reaction Ru(C2H5)Cp(CO)2* → Ru(C2H4)Cp(CO)2* + H* on Ru(0001) precovered with 5.0 C2H5 per nm², lateral cell area: 1.59 nm² by optB88-vdW//rev-vdW-DF2 (remark: the same calculation in rev-vdW-DF2 missed its lab check on clean surfaces' barriers; the layer rearranges into a higher form than its reference, and a lower one may exist; the search may have missed a lower arrangement of the layer; it binds differently on the clean surface) → change in apparent activation energy relative to the clean surface, both measured from the gas phase 1.79 eV
TiAl [P4/mmm], free-standing 0.42 nm thick (110) film, indices of the four-atom cell, 3 atomic layers, both faces Al-terminated, 300 K, current along [1-10] by DFT-r2SCAN (remark: not checked against measurements) → ballistic conductance per unit width 3.88 G₀/nm, area-normalized ballistic conductance 0.713 ×10¹⁵ S/m², specific ballistic conductance (G/A) divided by its bulk value 0.848, conductivity normalised by its bulk value at the same constant τ 0.996
LiF(100), ligand transfer F* + Al(CH3)3 → CH3* + AlF(CH3)2, which hands CH3 to a top Li atom (originally bonded to 5 F), 1.18 nm² cell by r2SCAN+rVV10 (remark: not checked against measurements; the ligand ends on another atom) → reaction energy at infinite separation of both reactants and products 1.48 eV
amorphous SiO2 with 4.1 Si-CH3 groups/nm², Cl atom (in ClF, which has no bond to the surface; bonded to F) of reacted ClF3 (split into ClF (with no bond to the surface), CH3F (with CH3 from the slab, with no bond to the surface) and F (on Si)), coverage 0.69 × 10¹⁴ cm⁻² by PBEsol ΔSCF on r2SCAN+rVV10 geometries (remark: not checked against measurements; one small patch, and a learned potential made the glass; other products may be lower; less sure, as electrons probably drifted into a level that the hole pulls down; a charge-transfer final state, so the main line may lie higher) → shift in Cl 2p3/2 core ionisation energy relative to chlorine attached to 3 F in ClF3 gas -6.22 eV
gaseous CrCl4, name: chromium tetrachloride by CCSD(T)//ωB97X-D3(BJ) (remark: not checked against measurements; a large triples correction; spin-contaminated) → IE_v 10.17 eV, anion vertical detachment energy 4.62 eV
Si_Hf point defect in Pca21-Hf0.5Zr0.5O2, located at the 90° domain wall (head-to-tail configuration, wall plane (011)), a twin that exchanges b and c, by the operation (a,c,b), cations ordered in planes that alternate along a, charge 0, defect at (0, 0, 0) of the non-polar parent's cell, one defect per 75 Å² of wall, wall moving with oxygen staying in its cation tetrahedron by HSE06 on r2SCAN+rVV10 geometries (remark: not checked against measurements; the wall slides freely from some places; only estimated from the clean wall's barrier) → E_a for domain-wall motion past the defect (overall, easy direction) 0.688 eV, overall barrier to wall passage through the defect, higher-barrier direction 0.689 eV
hexagonal aluminum nitride [#186], wurtzite, (11-22)[11-2-3] shear, all other stress components relaxed by DFT-r2SCAN → modulus of rigidity at low strain 141 GPa
non-crystalline In–Ga–Zn oxide with [In]:[Ga]:[Zn] = 3:2:1, In atom (bonded to 5 O at 2.05 to 2.29 Å), pristine, quenched model 1 by r2SCAN with semicore states (remark: such values missed their lab check, which had only other elements; a learned potential made the glass) → ¹¹⁵In C_Q 224 MHz
cubic rhodium metal [#225], O at a vacancy trap site, vacancies in thermal equilibrium, H2O and H2 partial pressures of 1 bar each, neglecting compound formation by PBEsol on rescaled r2SCAN geometries (remark: not checked against measurements) → log10 of the equilibrium concentration of dissolved O in atoms per host atom at 100 °C -56.3, log10 of the equilibrium concentration of dissolved O in atoms per host atom at 400 °C -31.7, log10 of the equilibrium concentration of dissolved O in atoms per host atom at 800 °C -20.2
a-Si3N4 surface bearing 4.3 NH2 groups and 4.3 NH groups per nm², reaction [C5H7O2]* + Ru(PhEt)(Et-chd) → [C5H7O2]Ru(PhEt)* + Et-chd (Ru(PhEt)(Et-chd) = (1-ethyl-1,4-cyclohexadiene)(ethylbenzene)ruthenium) at a full inhibitor layer of acetylacetone (enol) (bound by Hacac + NH2* → C5H7O2* + NH3; 3.4 per nm²), less one molecule per cell,, 1.16 nm² surface unit cell, gas-phase pressure of 10 Pa by transition-state theory on optB88-vdW//r2SCAN+rVV10 (remark: not checked against measurements; its edge-sharing tetrahedra may be unusually reactive; no saddle was found; one patch of a glass that a learned potential made; the products lie above the transition state; the slab has a lower form; with estimated vibrations) → log10 of the net turnover frequency in s⁻¹ at 150 °C, neglecting competing reactions -19.3, log10 of the net turnover frequency in s⁻¹ at 250 °C, neglecting competing reactions -14.7, log10 of the net turnover frequency in s⁻¹ at 350 °C, neglecting competing reactions -11.6
an extra N atom in amorphous Ta2N, in one cell, at the highest saddle of the easiest endless path, with nearby atoms Ta 1.98, Ta 2.01, Ta 2.01, Ta 2.02 Å away, without zero-point energy by DFT-r2SCAN (remark: not checked against measurements; exchange with the host's own atoms wasn't searched, and may be easier; for H in metallic glasses such barriers are mostly above the measured ones; a learned potential made the glass) → permeation activation energy (per atom, referenced to gas-phase N2) -0.40 eV, activation energy for diffusion 1.92 eV
adsorbed F2 on 4H-SiC(0001):OH with every surface Si site bearing one OH, coverage 1.02 per nm², reacted: split into F (on Si) and HF (with H from the surface, unbound), 1 F-F bond opened by r2SCAN+rVV10 (remark: not checked against measurements; an idealized termination; other products may be lower) → reactive adsorption energy E_ads vs. gas-phase adsorbate (more negative = stronger binding) -4.17 eV
gaseous TaCl5(thf)⁻, doublet, anion of: pentachloro(tetrahydrofuran)tantalum by ωB97X-D3(BJ) → shortest centre–ligand Ta–Cl bond distance 2.358 Å, maximum centre-to-ligand Ta–Cl distance 2.402 Å, R_Ta–O 2.215 Å, θ_min(Cl–Ta–Cl) 88 degrees, widest angle at tantalum between two Ta–Cl bonds 172 degrees, smallest angle subtended at tantalum by its chlorine and oxygen neighbours 84 degrees
non-crystalline In–Ga–Zn oxide with [In]:[Ga]:[Zn] = 4:2:3, In atom (neighbours O at 2.06, 2.09, 2.25 and 2.49 Å; H at 1.82 Å; nearest metal Zn at 3.28 Å; 1.82 Å from the defect) at interstitial H (charge -1; as H on metal; nearest metals In at 1.8 Å, In at 2.0 Å, Ga at 2.8 Å, Zn at 3.3 Å and Zn at 3.4 Å) by HSE06 on r2SCAN geometries (remark: such values missed their lab check, which had only other elements; a learned potential made the glass; usually not the lowest form at this charge; includes a lasting rearrangement of the glass) → ¹¹⁵In C_Q 346 MHz, EFG asymmetry parameter η 0.67
monoclinic gallium(III) oxide, Ti at an interstitial site by DD-RSH-CAM (remark: a lower state may be missing; a further charge may be stable; this method missed its lab check) → highest thermodynamically stable charge state 4 e, minimum stable charge state 0.00 e
bare Cu(111), reaction Hf(OtBu)4 → C16H35HfO4* + H* (by C-H scission; Hf(OtBu)4 = tetrakis(tert-butoxo)hafnium) at a full inhibitor layer of 3-hexyne (bound by hexyne → C6H9* + ½ H2; 2.7 per nm²), 1.48 nm² cell, gas at 10 Pa by transition-state theory on r2SCAN+rVV10 (remark: not checked against measurements; assumes that the H is carried off; the inhibitors move aside, over an unknown barrier; with estimated vibrations) → log10 of the net turnover frequency in s⁻¹ at 150 °C, neglecting competing reactions -21.6, log10 of the net turnover frequency in s⁻¹ at 250 °C, neglecting competing reactions -18.5, log10 of the net turnover frequency in s⁻¹ at 350 °C, neglecting competing reactions -16.4
hexagonal tantalum disilicide [#180], F at an interstitial site by r2SCAN + defect scattering theory (remark: not checked against measurements) → Δρ_0,avg/c in the dilute limit 42.0 μΩ cm per at.%, Δρ_0,a/c in the dilute limit 46.2 μΩ cm per at.%, c-axis residual resistivity per atomic percent in the dilute limit 33.4 μΩ cm per at.%
a 5-atom Au cluster on monolayer WSe2, lowest heaped or upright form by r2SCAN+rVV10 → r_min(Au-Au) within the cluster 2.64 Å, shortest distance to a surface Se atom 2.49 Å, Q_Bader of the cluster -0.18 e, net Hirshfeld spin moment of the cluster 0.7 μB, binding energy of the cluster to the surface, relative to the free cluster in the same frozen geometry (positive if bound) 2.08 eV
surface reaction CCCC_ads → CCC_ads + C_ads at the Al/Co-terminated (110) surface of CoAl by harmonic transition-state theory on optB88-vdW//rev-vdW-DF2 (remark: the same calculation in rev-vdW-DF2 missed its lab check on barriers; the program warned about an electronic state) → log10 of the reverse reaction rate per site in s⁻¹ at unit coverages and 300 °C 0.3
the gas-phase reaction CH3I → CH2I + H by a collision-limit estimate on PBE0-D3(BJ) (remark: not checked against measurements) → log10(k∞,max/s⁻¹) at 200 °C -27.7, log10(k∞,max/s⁻¹) at 300 °C -19.8, log10(k∞,max/s⁻¹) at 400 °C -14.2
In-Ga-O in the amorphous phase (In:Ga at. ratio 1:1), Ga atom (bonded to 4 O; 3.97 Å from the defect) at an O vacancy holding two H (charge 0; as two H on metals; the missing O was bonded to 1 In and 2 Ga; nearest metals Ga at 1.9 Å, Ga at 2.0 Å, In at 2.2 Å, In at 3.2 Å and Ga at 3.2 Å) by HSE06 on r2SCAN geometries (remark: such values missed their lab check; a learned potential made the glass; the sign means little, as η is near 1) → ⁷¹Ga quadrupole coupling constant (C_Q) 29.3 MHz
ionizing collision of an electron with a free RhO3 molecule producing RhO2 + O⁺ + 2e by PBE0-D3(BJ)//ωB97X-D3(BJ) (remark: not checked against measurements; the double hybrid and the other functionals disagree) → thermodynamic threshold (T = 0 K) 16.94 eV
rutile TiO2 with 2 Al for Ti and 1 O vacancy in 8 formula units, lowest arrangement found, (101) film strained 50% of the way to the lattice of RuO2, space group P1 by DFT (LDA) (remark: not checked against measurements) → calculated energy band gap 2.14 eV
amorphous HfO2 surface bearing 6.7 OH groups per nm², tetrakis(tert-butoxo)hafnium adsorbed on a full inhibitor layer of acetic acid (bound by AcOH + OH* → C2H3O2* + H2O; 6.7 per nm²), slab cell with a surface area of 1.19 nm² by transition-state theory on rev-vdW-DF2//r2SCAN+rVV10 (remark: not checked against measurements; crowded by its periodic images; one patch of a glass that a learned potential made; with estimated vibrations) → log10(k_des/s⁻¹) for molecular desorption at 150 °C 12.7
isolated neutral K–Zr diatomic system, most stable electronic state found within the spin-unrestricted approach by scalar-relativistic r2SCAN → N↑ − N↓ at 0.25 Å separation 5, N↑ − N↓ at 0.35 Å separation 3, N↑ − N↓ at 0.4 Å separation 1, N↑ − N↓ at 0.45 Å separation 1, N↑ − N↓ at 0.5 Å separation 1, N↑ − N↓ at 0.6 Å separation 3
the aqueous cleavage of the Si-C bond of Si(OH)F2-CH2SiH3 (a cluster model of SiC or SiCO) by F⁻, 3 further explicit waters, etchant at 1 mol/L, associative path by DLPNO-CCSD(T)/CBS//B3LYP-D4 plus ωB97M-V/SMD solvation (remark: this method missed its lab check) → Gibbs energy of activation at 25 °C taken as the largest increase from the reactants or any preceding minimum 148.2 kJ/mol, per-bond log10 TST rate (rate in s⁻¹) for 1 M etchant at T = 25 °C -13.2
the gas-phase dissociative ionization e⁻ + AlOI → AlO + I⁺ + 2 e⁻ by r2SCAN-D4//ωB97X-D3(BJ) (remark: not checked against measurements) → thermodynamic threshold (T = 0 K) 13.33 eV
W(110) (clean surface), surface W atom (bonded to 10 W, and to F of the adsorbate; 0.1 Å above the adsorbate-free surface's top heavy atom; one of 4 alike) beside reacted SiF4 (split into F3Si (on W) and F (on W)), coverage 0.88 × 10¹⁴ cm⁻² by r2SCAN+rVV10 (remark: other products may be lower) → shortest W–W bond length 2.72 Å, max. W-W bond distance 3.18 Å, W–F bond length to the adsorbate 2.38 Å
dissociation of adsorbed Al(CH3CH(CH2)CH3)(acac) into adsorbed Al(CH3CH(CH2)CH3) and adsorbed acac on the Al/Sc-terminated Al3Sc(111) surface, acac: acetylacetonate by harmonic transition-state theory on RPBE//rev-vdW-DF2 (remark: DFT didn't follow the whole path) → decadic logarithm of the forward rate coefficient in s⁻¹ at 200 °C 7.8, decadic logarithm of the forward rate coefficient in s⁻¹ at 300 °C 8.7, decadic logarithm of the forward rate coefficient in s⁻¹ at 400 °C 9.3, log10 of the reverse reaction rate per site in s⁻¹ at unit coverages and 300 °C 4.9
reaction Mo(N(CH3)2)3(NH2)* → Mo(N(CH3)2)3* + NH2* on Mo/N-terminated β-Mo2N(001) by harmonic transition-state theory on r2SCAN+rVV10//rev-vdW-DF2 (remark: the same calculation in rev-vdW-DF2 missed its lab check on barriers) → decadic logarithm of the forward rate coefficient in s⁻¹ at 200 °C 8.4, decadic logarithm of the forward rate coefficient in s⁻¹ at 300 °C 9.3, decadic logarithm of the forward rate coefficient in s⁻¹ at 400 °C 10.0, log10 of the reverse reaction rate per site in s⁻¹ at unit coverages and 300 °C 5.8
Al on Ta's site in amorphous Ta50C25N25, mean over sites by DFT-r2SCAN (remark: not checked against measurements; a learned potential made the glass; some hops end in hardly any well; only 2 sites gave a value; sites were chosen for an easy hop of the host's atom) → ΔE‡ for the hop into a neighboring Ta vacancy 0.16 eV, activation energy of the vacancy hop relative to that of Ta itself (difference in barriers minus vacancy binding) -1.57 eV
the reaction SiH3N(CH3)2* → N(CH3)2* + SiH3* on Si-terminated C49-TiSi2(021) (axes a < c < b) by rev-vdW-DF2 (remark: not checked against measurements; the surface itself rearranges) → ΔE_r (each adsorbed species calculated separately) -0.63 eV